Calculated properties

a mean-field microkinetic model on rev-vdW-DF2 (worse than guessing on published processes) run on thermal ALD of W on W(110) from W(C6H6)2, then NH3, doses: 10 Pa for 2 s then 100 Pa for 10 s, with 5 s purges (remark: this model missed its lab check; the model has no sink for the precursor's carbon, so any that stays limits growth; saturation is unsure, as dense layers rebuild the surface; no growth of W, with solid C favoured; that may be false, as this functional puts deposition too far uphill) finished: net W growth per cycle (200 °C) = 0.00 atoms/nm²